Simulation summary

At the r²SCAN level, orthorhombic PdAg₂Se (palladium silver selenide) [Cmcm, No. 63] shows a near-Fermi-level density of states (DOS, window half-width ≈ 0.2 eV) of 0.122 states/eV per atom.